## TaN(100) (cubic, clean, distorted), Mg atom (bonded to 7 C, and to N of the surface) of intact adsorbed MgCp2, coverage 0.65 per nm²
RPBE ΔSCF on r2SCAN+rVV10 geometries results
remark: its lab check passed, but had no case like this; the thin slab distorts; the surface is metastable, as it has a lower form; partly dissociated, with a bond stretched by over 18%; the slab is probably too thin, so it may be 0.4 eV off; its calibration, in a metal, may not carry over
Mg 2p3/2 binding energy (referenced to the Fermi level, calibrated to one measured line): 51.40 eV